Computed values

formula & case & method & remark & result \\
\hline
PtSSe-on-PtSe₂ bilayer, with the PtSSe layer ordered Se-Pt-S upward, going from AbC AcB to AbC BaC stacking by sliding & stacking sequence read from the bottom up, capital letters denote anions, lattice-matched by strain & rev-vdW-DF2 & not checked against measurements; sensitive to the choice of valence shells & layer–layer binding energy per unit area, AbC BaC stacked 21.31 meV Å⁻²; Eb for sliding out of AbC BaC stacking 28.76 meV per unit cell; area-normalized sliding barrier from AbC BaC stacking 2.467 meV Å⁻²; Eb for sliding out of AbC AcB stacking 26.50 meV per unit cell; maximum interlayer shear stress for sliding out of AbC BaC stacking 589 MPa \\
bare molybdenum (110) substrate & band of the B-F stretch of F bonded to B (one mode per cell) at the reacting site before the step F* + BF2* → BF3 (earlier: BF3 dissociates at its bond to F), computational cell 1.1 nm² in area & GGA-PBEsol & not checked against measurements & infrared band strength per cell for out-of-plane polarisation 77 km/mol \\